Computed values

r²SCAN run on Ga2InCa2GeSi2O12F (#11) finished: E_f = -2.65 eV atom⁻¹
vdW-DF-cx run on strontium antimonide SrSb2 (#11) finished: volume per atom = 30.4 Å³ per atom
r2SCAN+rVV10 run on Ti6Ru5OsP6 (Amm2) finished: theoretical density = 7.93 g cm⁻³, formation energy ΔE_cp relative to the most competing phases = 11 meV atom⁻¹, atomization energy per atom = 6.24 eV atom⁻¹, DOS at E_F = 0.85 per eV per atom
r2SCAN+rVV10 run on Ge3SiS8 (C2), (111) surface (remark: may be polar) finished: γ_surf = 0.54 J m-2